We ran r2SCAN-L on Mg1 Se3 Zn2 in Cmc2₁, orthorhombic and found that its hole mass (harmonic mean over directions) is 0.414 m_e.